Calculated properties

With r2SCAN, we obtain for Zr$_{5}$CN$_{4}$ in I4/m, tetragonal a theoretical E$_{g}$ of 0.00 eV. With PBEsol+D3(BJ), we obtain for ordered In$_{0.4}$Ga$_{0.4}$Al$_{0.2}$Sb in Imm2, orthorhombic (+1.5% biaxial strain in the (001) plane) a theoretical E$_{g}$ of 0.00 eV. Calculations on hcp Fe in P63/mmc with PET-OMAD-S (machine-learned potential) (remark: without LO-TO splitting) yield a highest phonon wavenumber at q = 0 (without LO–TO splitting) of 295 1/cm. Calculations on ZrSiTe in P4/nmm, tetragonal with PBEsol (remark: doubtful) yield a density of electronic states g(E) within roughly 0.2 eV on either side of the Fermi level of 0.121 states/eV per atom.